Computed values

CoCu [P-6m2, #187], using the CoPd cell parameters / optB88-vdW / magnetization M 0.82 μB/atom
SnBi [I-4m2, #119], +3.6% biaxial strain parallel to (100) / PET-OMat-S (machine-learned potential) / lowest optical-branch frequency at the BZ center (negative for an imaginary mode) 45.26 1/cm
InAl3O6 [R-3], on the lattice of GaAl3O6 / r²SCAN (remark: without LO-TO splitting) / highest Γ-point phonon frequency 819 1/cm
WIrO₄ [Cmmm, #65], ε_[010] = -1.6%, uniaxial / PET-OMat-S (machine-learned potential) (remark: doubtful: it relaxed to a cell whose proportions differ from the given one's by over 8%) / total energy per atom referenced to zero strain 3.767 meV per atom / uniaxial stress (+ tensile, − compressive) -6.476 GPa
Mo₃Te [Fm-3m, #225] / GGA-PBE / density of states within about 0.2 eV of the Fermi energy 1.309 states/eV per atom
SrGaSnH [P3m1, #156] / HSE06@PBE / calculated lowest direct band-gap energy E_dir 0.945 eV
TiMoRe₂ [Fm-3m, #225], -2% biaxial strain parallel to (110) / PET-OMat-S (machine-learned potential) / volume 14.9 Å^3/atom
ScInN2 [Imma] / GGA-PBEsol / S-wave velocity of the polycrystalline material 4.197 km/s / Debye temperature derived from elastic moduli 608.1 K
WMoTeSe₃ [P1, #1], ε_[001] = +1%, uniaxial / HSE06@PBE / calculated lowest direct band-gap energy E_dir 1.536 eV
cubic RbNiF3 [Pm-3m] / SevenNet-l3i5 (machine-learned potential) / incompressibility 82 GPa
MgCu₃S₄ [P4mm, #99], at 12 GPa / GGA-PBE / density of states within about 0.2 eV of the Fermi energy 0.319 states/eV per atom
BaPbTi₂O₆ [P4/mmm, #123] / GGA-PBEsol / volume 12.3 Å^3/atom